At the DFT-LDA level, the (10-10) surface of CsCaBr3 (P63/mmc) (6.7 Å film) (remark: doubtful: it includes the strain energy of another functional's geometry) shows an E_surf of 0.13 J m-2. At the MACE-MPA-0 (machine-learned potential) level, a (010)-oriented surface of Sn4GeS3Te2 (#160) (4.2 Å film) shows an E_surf of 0.10 J m-2. According to DFT (PBEsol), a (010)-oriented surface of CoNiGeSi (#31) (10.5 Å film) has an E_surf of 2.42 J m-2. According to revPBE, a (100)-oriented surface of Ag2BrI (#12) (12.8 Å film) (remark: doubtful: it includes the strain energy of another functional's geometry) has an E_surf of 0.03 J m-2. According to DFT (PBEsol), a (100)-oriented surface of BiInO3 (#62) (9.1 Å film) (remark: doubtful: it includes the strain energy of another functional's geometry) has an E_surf of 0.87 J m-2. According to MACE-MPA-0 (machine-learned potential), the (100) surface of RuO2 (P42/mnm) (4.5 Å film) has an E_surf of 1.32 J m-2. According to DFT (PBEsol), a (010)-oriented surface of Ge5STe4 (#8) (4.1 Å film) (remark: doubtful: it includes the strain energy of another functional's geometry) has an E_surf of 0.29 J m-2. At the DFT-LDA level, a (100)-oriented surface of CoCuAl2 (#31) (6.2 Å film) (remark: doubtful: it includes the strain energy of another functional's geometry) shows an E_surf of 1.96 J m-2. According to DFT (PBE), a (11-20)-oriented surface of δ-WN (#187) (5.7 Å film) has an E_surf of 1.63 J m-2. At the DFT (r2SCAN) level, the (100) surface of HfZr5N6 (C2/m) (20.7 Å film) (remark: doubtful: it includes the strain energy of another functional's geometry) shows an E_surf of 1.63 J m-2. According to PET-OMat-S (machine-learned potential), a (11-20)-oriented surface of Al3As2Sb (#156) (8.3 Å film) has an E_surf of 0.58 J m-2. According to PET-OMat-S (machine-learned potential), a (100)-oriented surface of Cu2Zn (#139) (3.9 Å film) has an E_surf of 1.48 J m-2. According to DFT (PBEsol), a (11-20)-oriented surface of Al2AsSb (#160) (8.4 Å film) has an E_surf of 0.63 J m-2. According to DFT (r2SCAN), the (0001) surface of SnO2 (P3221) (10.4 Å film) has an E_surf of 0.71 J m-2. At the DFT (PBEsol) level, the (010) surface of Ta2TiVC4 (C2/m) (6.1 Å film) shows an E_surf of 3.68 J m-2. At the DFT (PBEsol) level, a (010)-oriented surface of TiIrSi2 (#26) (4.6 Å film) shows an E_surf of 1.71 J m-2. According to PW91, the (010) surface of TiSiN2O (Cc) (5.8 Å film) (remark: doubtful: it includes the strain energy of another functional's geometry) has an E_surf of 1.60 J m-2. At the MACE-MPA-0 (machine-learned potential) level, the (11-20) surface of TaMoC2 (P-6m2) (4.4 Å film) shows an E_surf of 2.92 J m-2. According to PBE+U, a (110)-oriented surface of Ti2N2O (#36) (20.8 Å film) (remark: doubtful: it includes the strain energy of another functional's geometry) has an E_surf of -0.06 J m-2. At the PET-MAD-S 1.6+D3(BJ) (machine-learned potential) level, a (100)-oriented surface of Al4N3F3 (#5) (16.2 Å film) shows an E_surf of 2.17 J m-2. When the (001) surface of KCl (Fm-3m) is measured, the surface energy is 0.11 J/m² ((001) face, extrapolated to 0 K, cleavage or contact angle). According to DFT (r2SCAN), a (001)-oriented surface of sylvite (KCl) (12.5 Å film) (remark: doubtful: it includes the strain energy of another functional's geometry) has an E_surf of 0.15 J m-2. In the lab, Al (Fm-3m) shows a mean surface energy of 0.98 J/m². At the revPBE+D3(BJ) level, a (10-10)-oriented surface of hexagonal close-packed Al (12.3 Å film) shows an E_surf of 1.49 J m-2. According to DFT (PBEsol), a (110)-oriented surface of Rb2ClI (#123) (8.8 Å film) has an E_surf of 0.14 J m-2. At the MACE-MPA-0 (machine-learned potential) level, the (100) surface of SnGeO4 (I-4m2) (7.8 Å film) shows an E_surf of 0.76 J m-2. According to MACE-MPA-0 (machine-learned potential), a (11-20)-oriented surface of CoCu (#187) (6.1 Å film) has an E_surf of 1.82 J m-2. According to DFT (PBE), the (110) surface of zinc-blende InSb (F-43m) (7.0 Å film) has an E_surf of 0.37 J m-2. According to DFT (PBEsol), a (110)-oriented surface of CrFeNiCu (#99) (5.2 Å film) (remark: doubtful) has an E_surf of 2.45 J m-2. At the PBE+D3 level, a (11-20)-oriented surface of Cd5STe4 (#160) (9.2 Å film) (remark: doubtful: it includes the strain energy of another functional's geometry) shows an E_surf of 0.32 J m-2. According to DFT-LDA, a (001)-oriented surface of rock-salt YN (#225) (7.3 Å film) (remark: doubtful: it includes the strain energy of another functional's geometry) has an E_surf of 1.28 J m-2. At the WC level, the (11-20) surface of gamma-MoC (P-6m2) (8.7 Å film) (remark: doubtful: it includes the strain energy of another functional's geometry) shows an E_surf of 3.73 J m-2. At the optB88-vdW level, the (101) surface of θ-Al2Cu (I4/mcm) (9.4 Å film) shows an E_surf of 1.10 J m-2. At the DFT-LDA level, a (100)-oriented surface of ZrCuSiP (#129) (3.6 Å film) (remark: doubtful: it includes the strain energy of another functional's geometry) shows an E_surf of 2.06 J m-2.